{"compound": "an N dangling bond (backed by three Ga) with added H near the interface of HfO2 on GaN(0001)", "system": "1.3 Å into the GaN from interface 2, the N face, (000-1), of GaN against HfO2", "method": "HISS", "remark": "one site in one model; shallow levels aren't counted; a lower structure may be missing", "stable charge across the gap of GaN [e]": 0.00}
{"compound": "amorphous In-Ga-Zn oxide (In:Ga:Zn = 1:4:1)", "system": "O atom (neighbours Ga at 1.90 Å (which has 4 O), Zn at 1.99 Å (5 O), Ga at 2.00 Å (3 O); 2.53 Å from the defect) at an O vacancy (charge 0; the missing O was bonded to 3 Ga; nearest metals Ga at 2.2 Å, Ga at 2.3 Å, Ga at 2.3 Å, Zn at 2.8 Å and Ga at 3.1 Å), 1 eV broadening, energy scale calibrated to ZnO's measured peak", "method": "r2SCAN with half a core hole", "remark": "such values missed their lab check; a learned potential made the glass; includes a lasting rearrangement of the glass", "onset of the O K-edge absorption (where the cross-section reaches 0.25 Mb) [eV]": 531.63, "centroid of the O K-edge absorption (over 528 to 548 eV) [eV]": 538.60, "peak energy of the O K-edge absorption (1st of 2 peaks) [eV]": 533.6, "peak energy of the O K-edge absorption (2nd of 2 peaks) [eV]": 538.8}
{"compound": "CaF2", "space_group": "Fm-3m", "system": "interstitial Ar, with the pure elements as reservoirs", "method": "r2SCAN with HSE06 band edges", "remark": "a lower state may be missing; not checked against measurements", "formation energy with Fermi level in mid gap [eV]": 3.40, "most stable charge with Fermi level in mid gap [e]": 0.00}
{"compound": "gaseous CoCp(py)", "system": "name: (cyclopentadienyl)(pyridine)cobalt", "method": "binary-encounter-Bethe (BEB) theory on Hartree-Fock orbitals with an ωB97M-V threshold", "remark": "not checked against measurements", "total electron-impact ionization cross section at 50 eV [Å²]": 24.3, "total electron-impact ionization cross section at 70 eV [Å²]": 26.2, "total electron-impact ionization cross section at 100 eV [Å²]": 26.1, "total electron-impact ionization cross section at 200 eV [Å²]": 21.7, "total electron-impact ionization cross section at 500 eV [Å²]": 13.3, "total electron-impact ionization cross section at 1000 eV [Å²]": 8.23}
{"compound": "isolated TiO2(100) slab of 8 cation layers cleaved from bulk anatase (I41/amd)", "system": "2×1 surface cell of 72 Å², each face with 2 units of 3 O exchanged for 2 N", "method": "r2SCAN+rVV10", "remark": "not checked against measurements; the k-mesh can miss a band edge", "ionisation energy (mean of both faces) [eV]": 6.13, "electron affinity (mean of both faces) [eV]": 3.99, "calculated band gap (counting any surface states) [eV]": 2.15}
{"compound": "substitutional Cu_Ni at the coincidence boundary between NiAl (110) and two graphene sheets", "system": "most stable solute position, coverage one atom per 1.04 nm², 9:20 matching of surface cells, rotation 30°, graphene strain 0.8% and -1.2%", "method": "r2SCAN+rVV10", "remark": "an idealized interface, with no sites tried inside the graphene", "shortest Cu-Al distance from the solute [Å]": 2.51, "shortest Cu-Ni distance from the solute [Å]": 2.83, "Bader charge of the Cu solute [e]": -1.17, "Voronoi volume of the Cu solute [Å³]": 16.4}
{"compound": "silicon substituted for carbon near the interface of SiO2 with the (1-100) face of 4H-SiC", "system": "interface 2, depth 0.2 Å into a-SiO2, CN(O) = 1, CN(Si) = 3", "method": "TASK", "remark": "one site in one model; the same calculation in HSE06 missed its lab check", "effective correlation energy U (charge -1) [eV]": 0.34}
{"compound": "bixbyite In2O3", "space_group": "Ia-3", "system": "Pd on In's site, charge 0, spin 1/2, on the In site with 6 O at a mean 2.18 Å, about Ci symmetry, nucleus: O with 3 In at 2.11 to 2.18 Å and 1 Pd at 2.27 Å, 2.27 Å from the atom with the most spin, mean of 2 alike", "method": "HSE", "principal ¹⁷O hyperfine value (smallest in size) [MHz]": -54.7, "principal ¹⁷O hyperfine value (middle in size) [MHz]": -54.9, "principal ¹⁷O hyperfine value (largest in size) [MHz]": -120, "core-polarization part of the isotropic ¹⁷O hyperfine coupling [MHz]": 18.1}
{"compound": "hydroxylated monoclinic HfO2(-111), with 2.3 terminal OH and 2.3 bridging OH per nm²", "system": "reaction O-H* + FeCp2 → O-Fe(C5H5)* + CpH (first ligand exchange), 1.31 nm² cell", "method": "transition-state theory on HSE06-D3(BJ)//r2SCAN+rVV10", "remark": "r2SCAN+rVV10 missed its lab check on barriers; a spin crossing wasn't calculated; its electronic state is in doubt; the path was followed in a higher electronic state; this method's largest rise lies between other states", "log10 of the rate constant of crossing the barrier in s⁻¹ (from the adsorbed state, 100 °C)": -9.1, "log10 of the rate constant of crossing the barrier in s⁻¹ (from the adsorbed state, 200 °C)": -4.4, "log10 of the rate constant of crossing the barrier in s⁻¹ (from the adsorbed state, 300 °C)": -1.2, "log10 of the rate constant of crossing the barrier in s⁻¹ (from the adsorbed state, 400 °C)": 0.9}
{"compound": "amorphous indium gallium zinc oxide with an atomic ratio of In:Ga:Zn = 3:2:1", "system": "In atom (bonded to 5 O; 3.22 Å from the defect) at an O vacancy (charge +2; the missing O was bonded to 4 In; nearest metals In at 2.3 Å, In at 2.5 Å, In at 2.6 Å, In at 2.9 Å and In at 3.2 Å)", "method": "r²SCAN", "remark": "not checked against measurements; a learned potential made the glass; without the cell's charged background, about 0.2 eV higher per unit of positive charge; with the core hole its sign may differ", "initial-state In 1s binding-energy shift (relative to its element's mean in the defect-free film) [eV]": -0.06, "initial-state In 1s binding-energy shift (relative to the same atom without the defect) [eV]": 0.07}
{"compound": "amorphous indium gallium zinc oxide with an atomic ratio of In:Ga:Zn = 1:3:2", "system": "Ga atom (bonded to 4 O; 2.92 Å from the defect) at an O vacancy (charge +2; the missing O was bonded to 1 In and 2 Ga; nearest metals In at 2.2 Å, Ga at 2.4 Å, Ga at 2.8 Å, Ga at 2.9 Å and Zn at 3.0 Å)", "method": "r²SCAN", "remark": "such values missed their lab check; a learned potential made the glass; the sign means little, as η is near 1", "quadrupole coupling C_Q of ⁷¹Ga [MHz]": 19.3, "field-gradient asymmetry η": 0.96}
{"compound": "hydroxylated α-Al2O3(0001), with 15.3 bridging OH per nm²", "system": "band of the O-H stretch of weakly hydrogen-bonded OH bonded to two Al (the lower in wavenumber of 2 such; one mode per cell) at the reacting site before the step O-SiMe3* + ZnEt2 → O-ZnEt* + SiMe3Et (earlier: SiMe3(NMe2) binds at O-H and loses NMe2 as HNMe2), 1.4 nm² cell", "method": "rev-vdW-DF2", "mean length of the stretching bonds [Å]": 0.968}
{"compound": "aqueous-phase H2SO5 oxidation of the Si-H bond, with Si(OSiH3)3-H as a cluster model of the native oxide of silicon", "system": "3 extra explicit H2O, preassociated etchant at 1 mol/L, multistep oxidation", "method": "r2SCAN-D4/SMD//B3LYP-D4", "remark": "this method missed its lab check", "Gibbs energy barrier at 25 °C (largest rise from the reactants or any minimum reached first) [kJ/mol]": 86.3, "log10 of the Eyring rate per bond in s⁻¹ (25 °C, 1 mol/L of preassociated etchant)": -2.3}
{"compound": "cubic scandia", "space_group": "Ia-3", "system": "point defect N_{O}, charge -1, C1 symmetry, local vibrational mode: the only one", "method": "PBEsol at r2SCAN's lattice", "remark": "its lab check passed, but had no case like this; may lie within the host's longitudinal optical band", "harmonic wavenumber [cm-1]": 715}
{"compound": "Th diffusion along the coincidence interface of Ir(111) with TiN(001)", "system": "matched at 16:11 surface cells, rotated by 4.3°, TiN strained by 3.6% and 0.3%", "method": "GGA-PBEsol", "remark": "the same calculation in r2SCAN missed its lab check; an idealized interface", "activation energy including any defect formation (along [-101]) [eV]": 3.32, "activation energy including any defect formation (along [1-21]) [eV]": 3.32, "activation energy in the easiest direction minus the bulk's [eV]": -0.06, "activation energy in the easiest direction minus the bulk's, plus the segregation energy [eV]": -2.05}
{"compound": "gas-phase ligand exchange Cu(dmap)2 + Al(CH3)2Cl → Cu(dmap)Cl + Al(dmap)(CH3)2", "system": "dmap: 1-dimethylamino-2-propoxide", "method": "PBE0-D3(BJ)//ωB97X-D3(BJ)", "remark": "not checked against measurements", "reaction enthalpy at 298 K [kJ/mol]": -68.6}
{"compound": "a-SiO2 terminated by OH at an areal density of 4.1 nm⁻²", "system": "band of the Si-O stretch of OH bonded to Si (mixed with the bend of OH bonded to Si; motion of the slab's own bonds; the higher in wavenumber of 2 such; one mode per cell) at the reacting site before the step O-H* + Hf(NEtMe)4 → O-Hf(NEtMe)3* + HNEtMe, slab model with a cell area of 1.5 nm²", "method": "rev-vdW-DF2", "remark": "one small patch, and a learned potential made the glass", "mean length of the stretching bonds [Å]": 1.607}
{"compound": "the reaction CH3OH* → CH2OH* + H* on Ru(0001) precovered with 1.3 dmpd per nm²", "system": "1.59 nm² cell, dmpd: 2,4-dimethylpentadienyl", "method": "RPBE//rev-vdW-DF2", "remark": "the clean surface's cell may differ in width", "energy of the transition state less that on the clean surface, both relative to the gas [eV]": 0.16}
{"compound": "TiSi2(C54)(001), rearranged from the bare surface, at 3.8 adsorbed N per nm²", "system": "in-plane supercell area: 1.57 nm2", "method": "r2SCAN+rVV10", "remark": "a rebuilt layer, which a real surface needn't reach; from a provisional projection", "mean ICOHP of the intact back bonds to Si, Ti before the modification (surface Si bonded to 1 N of the added atoms) [eV]": -2.76, "mean ICOHP of the intact back bonds to Si, Ti after the modification (surface Si bonded to 1 N of the added atoms) [eV]": -2.46}
{"compound": "gas-phase dissociative electron attachment e⁻ + MnCp(CO)2(CNMe) → MnCp(CO)2 + CNMe⁻ (as loosely held pieces)", "system": "CNMe: methyl isocyanide", "method": "r2SCAN-D4//ωB97X-D3(BJ)", "remark": "not checked against measurements; the double hybrid and the other functionals disagree; a ground state's spin is unsure", "thermochemical threshold energy at 0 K [eV]": 2.44}
{"compound": "fragmentation of surface-bound Mo(NH2)(PF3)5 into surface-bound Mo(NH2)(PF3)4 and PF3 on the (001) face of beta-Mo2N terminated by molybdenum and nitrogen", "method": "optB88-vdW//rev-vdW-DF2", "remark": "the same calculation in rev-vdW-DF2 missed its lab check", "activation barrier from the adsorbed reactant [eV]": 0.70}
{"compound": "a-SiO2/1L-MoS2 heterostructure", "system": "S atom (bonded to 3 Mo at 2.35 to 2.36 Å; 1.0 Å from the defect's centre; 1.8 Å into the monolayer MoS2 from the interface) at an S vacancy (charge +1; spin moment 1 μB; 1.5 Å into the monolayer MoS2 from the interface) in a stack", "method": "HSE06 ΔSCF on HSE06+D3(BJ) geometries", "remark": "atoms' shifts narrowly missed their lab check; one small model of the interface; the mean of any spin-split line; includes a wider rearrangement of the stack; atoms move off their sites", "core-level S 2p binding-energy shift (relative to the mean line inside the monolayer MoS2 without the defect) [eV]": 0.27}
{"compound": "cubic Y2O3", "space_group": "Ia-3", "system": "F on O's site, net spin 0 μB at charge +1 and 1 μB at charge 0", "method": "r²SCAN", "remark": "the host also self-traps holes; from an extrapolated curve; such barriers missed their lab check, and real ones can be far lower", "Marcus capture barrier (hole capture at charge 0) [eV]": 1.89}
{"compound": "reaction MoO2I2(g) + 7/3 BH3(g) → Mo(s) + 1/3 BI3(g) + 2 BH2OH(g) + HI(g)", "method": "optB88-vdW//rev-vdW-DF2", "remark": "this method missed its lab check, putting depositions too far uphill", "electronic reaction energy [eV]": -2.55, "reaction free energy with each gas at 1 bar (200 °C) [eV]": -2.30, "reaction free energy with each gas at 1 bar (300 °C) [eV]": -2.29, "reaction free energy with each gas at 1 bar (400 °C) [eV]": -2.27}